When a neutral Sb self-interstitial in ordered Hf0.25Zr0.75Sb0.5As0.5 (space group P3m1) (32-atom simulation cell, with respect to the elemental phases) is calculated with r²SCAN, the energy of formation is 4.53 eV.
When Al5Zn2Sr (space group Immm) is calculated with GGA-PBEsol, the ΔE_f is -0.15 eV atom⁻¹.
When the (100) surface plane of HgNaRb2F6 (space group I4/m) (9.2 Å thick) is calculated with r2SCAN+SOC, the near-Fermi-level density of states (DOS, window half-width ≈ 0.2 eV) is 0.868 states/eV per atom.
We ran r2SCAN+SOC on the (100) surface plane of TlHgCl (space group P4/nmm) (8.7 Å thick) and found that its electron affinity (EA) is 3.77 eV.
When the (010) surface plane of ordered In0.75Ga0.25P0.25Sb0.75 (space group Cm) (6.6 Å thick) is calculated with HSE, the calculated bandgap is 0.77 eV.
We ran vdW-DF2 on AlCuPt (space group P-3m1) (remark: doubtful: it includes the strain energy of another functional's geometry) and found that its ΔE_f is -0.54 eV atom⁻¹.
When Ag2Ba4O (space group P21/m) is calculated with GGA-PBEsol (remark: without LO-TO splitting), the ω_max(Γ) is 292 cm⁻¹.
When AlIrMn2 (space group F-43m) is calculated with DFT-LDA, the magnetic moment per atom is 1.59 Bohr magnetons per atom.
When Zr6Sc2SO (space group Fm-3m) is calculated with WC, the near-Fermi-level density of states (DOS, window half-width ≈ 0.4 eV) is 0.831 states/eV per atom.
We ran r2SCAN+rVV10 on a Cd-on-Mo substitution in molybdenum trioxide-II (space group P21/m) (sublattice concentration 1/8) and found that its total spin magnetic moment of the cell is 4 μB and its maximum local spin moment is 1.588 μB.
When the (10-11) surface plane of In2Au4Sb (space group R-3m) (9.3 Å thick) is calculated with HSE (remark: doubtful: the cells may differ in a second way, such as a distortion that only some of them made, so their differences needn't come from the stated change), the electron work function is 4.55 eV.
When the (101) surface plane of SnAg4 (space group I4/m) (7.1 Å thick) is calculated with r²SCAN, the near-Fermi-level density of states (DOS, window half-width ≈ 0.2 eV) is 0.371 states/eV per atom.